{"compound": "Rh(111) with adsorbed PF3", "method": "rev-vdW-DF2", "nearest-neighbour P_ads–Rh_surf distance [Å]": 2.14, "F–P bond length in the adsorbate [Å]": 1.58}